When CoFe3Sb2(PO4)6 [R3] is calculated with r²SCAN+U, the volume is 13.1 Å³/atom.